We ran PBEsol ΔSCF on r2SCAN+rVV10 geometries on an F atom (in BF2; bonded to B; one of 2 alike) of reacted BF3 (split into BF2 (on Si) and F (on Si)) on bare Pnma-NiSi(010) (shortest cell edge along b) (surface concentration Γ = 0.89 nm⁻²) (remark: its lab check passed, but had no case like this; the thin slab distorts; the surface is metastable, as it has a lower form; other products may be lower) and found that its BE(F 1s) relative to the Fermi edge with single-line experimental calibration is 686.35 eV. We ran PBEsol ΔSCF on r2SCAN+rVV10 geometries on an F atom (bonded to Al of the surface) of reacted F2 (split into 2 × F (on Al)) on amorphous Al2O3 with 7.2 OH per nm² (coverage 0.90 per nm²) (remark: its lab check passed, but had no case like this; one small patch, and a learned potential made the glass; the surface is metastable, as it has a lower form; other products may be lower) and found that its F 1s binding energy (referenced to the vacuum level of the adsorbate-free surface, calibrated to one measured line) is 690.35 eV. We ran HSE06 ΔSCF on r2SCAN+rVV10 geometries on a surface F atom (bonded to Hf, and to Al of the adsorbate; 0.1 Å above the adsorbate-free surface's top heavy atom; one of 2 alike) beside reacted AlMe3 (split into CH3Al (on F) and C2H6 (with no bond to the surface)) on fluorinated monoclinic HfO2(-111) with a surface F density of 18.3 × 10¹⁴ cm⁻² (surface concentration Γ = 0.76 nm⁻²) (remark: its lab check passed, but had no case like this; the surface is metastable, as it has a lower form; other products may be lower) and found that its F 1s binding energy (referenced to the vacuum level of the adsorbate-free surface, calibrated to one measured line) is 693.96 eV. We ran PBEsol ΔSCF on r2SCAN+rVV10 geometries on a surface F atom (bonded to Si, and to Al of the adsorbate; 0.5 Å below the adsorbate-free surface's top heavy atom) beside intact adsorbed AlMe2Cl on (101)-oriented α-cristobalite SiO2 with 4.9 × 10¹⁴ surface F atoms/cm² (surface concentration Γ = 0.61 nm⁻²) (remark: its lab check passed, but had no case like this) and found that its F 1s binding energy (referenced to the vacuum level of the adsorbate-free surface, calibrated to one measured line) is 694.00 eV. When an F atom (bonded to Al and Ru of the surface) of reacted ClF3 (split into Cl (on Al and Ru), F (on Al and Ru) and 2 × F (on Al)) on bare RuAl(110) (coverage 1.00 per nm²) is calculated with r2SCAN ΔSCF on r2SCAN+rVV10 geometries (remark: its lab check passed, but had no case like this; other products may be lower), the BE(F 1s) relative to the Fermi edge with single-line experimental calibration is 684.19 eV. We ran PBEsol ΔSCF on r2SCAN+rVV10 geometries on an F atom (bonded to C; one of 3 alike) of intact adsorbed hexafluorobutadiene on adsorbate-free Mo (110) facet (surface concentration Γ = 0.89 nm⁻²) (remark: its lab check passed, but had no case like this; at best metastable, as a reacted form is lower) and found that its BE(F 1s) relative to the Fermi edge with single-line experimental calibration is 686.02 eV. When an F atom (bonded to Hf; one of 4 alike) of intact adsorbed HfF4 on Si(100)-(2×1):H,OH with one of each on every dimer and all OH along the same edge of the row (surface concentration Γ = 0.85 nm⁻²) is calculated with HSE06 ΔSCF on r2SCAN+rVV10 geometries (remark: its lab check passed, but had no case like this), the F 1s binding energy (referenced to the vacuum level of the adsorbate-free surface, calibrated to one measured line) is 689.38 eV. When an added F atom (bonded to 2 In at 2.10 to 2.38 Å with an angle of 100°; 0.3 Å into the bixbyite In2O3 from the interface) at an O vacancy with added 2 F (charge 0; 0.8 Å into the amorphous Al2O3 from the interface) in a stack of non-crystalline Al2O3 on (001)-oriented In2O3 in the bixbyite structure is calculated with PBEsol ΔSCF on HSE06 geometries (remark: atoms' shifts narrowly missed their lab check; one small model of the interface; includes a wider rearrangement of the stack), the core-level F 1s binding energy (from the valence band maximum of bixbyite In2O3, calibrated to one measured line) is 682.27 eV. We ran RPBE ΔSCF on r2SCAN+rVV10 geometries on an F atom (in CHF3, which has no bond to the surface; bonded to C; one of 3 alike) of reacted CF3 (turned into CHF3 (with H from the slab, with no bond to the surface)) on H_fcc/Ru(0001) at θ_H = 1 (surface concentration Γ = 0.99 nm⁻²) (remark: its lab check passed, but had no case like this; other products may be lower) and found that its BE(F 1s) relative to the Fermi edge with single-line experimental calibration is 687.59 eV. When an F atom (bonded to Ga of the surface; F-surface Ga 1.76 Å) of reacted XeF2 (split into Xe (on Zn) and 2 × F (on Ga)) on bare, unpassivated amorphous InGaZnO4 (surface concentration Γ = 0.86 nm⁻²) is calculated with PBEsol ΔSCF on r2SCAN+rVV10 geometries (remark: its lab check passed, but had no case like this; one small patch, and a learned potential made the glass; other products may be lower), the F 1s binding energy (referenced to the vacuum level of the adsorbate-free surface, calibrated to one measured line) is 690.26 eV. We ran PBEsol ΔSCF on r2SCAN+rVV10 geometries on an F atom (bonded to Ir of the surface; one of 2 alike) of reacted SF4 (split into F2OS (with O from the slab, on Ir) and 2 × F (on Ir)) on 0.25 ML O(fcc)/Ir(111)-(2×2) (surface concentration Γ = 0.98 nm⁻²) (remark: its lab check passed, but had no case like this; other products may be lower) and found that its BE(F 1s) relative to the Fermi edge with single-line experimental calibration is 682.05 eV. When an F atom (in HF, which has no bond to the surface; bonded to H; accepting an H bond from N, donating an H bond to F) of reacted NF3 (split into N2 (with N from the slab, with no bond to the surface), 2 × F (on Si) and HF (with H from the slab, with no bond to the surface)) on amorphous Si3N4 with areal densities of 4.3 × 10¹⁴ NH2/cm² and 4.3 × 10¹⁴ NH/cm² (surface concentration Γ = 0.86 nm⁻²) is calculated with r2SCAN ΔSCF on r2SCAN+rVV10 geometries (remark: its lab check passed, but had no case like this; one small patch, and a learned potential made the glass; the surface is metastable, as it has a lower form; other products may be lower), the F 1s binding energy (referenced to the vacuum level of the adsorbate-free surface, calibrated to one measured line) is 690.29 eV. When an F atom (bonded to 2 Al of the surface; one of 2 alike) of reacted XeF2 (split into Xe (with no bond to the surface) and 2 × F (on Al)) on bare, unpassivated (110) NiAl (surface concentration Γ = 1.08 nm⁻²) is calculated with r2SCAN ΔSCF on r2SCAN+rVV10 geometries (remark: its lab check passed, but had no case like this; other products may be lower), the BE(F 1s) relative to the Fermi edge with single-line experimental calibration is 684.95 eV. When an F atom (in F3Si; bonded to Si; one of 3 alike) of reacted SiF4 (split into F3Si (on Co) and F (on Si)) on CoSi2(111) (bare, Si-Co-Si termination) (surface concentration Γ = 0.91 nm⁻²) is calculated with RPBE ΔSCF on r2SCAN+rVV10 geometries (remark: its lab check passed, but had no case like this; other products may be lower), the BE(F 1s) relative to the Fermi edge with single-line experimental calibration is 685.03 eV.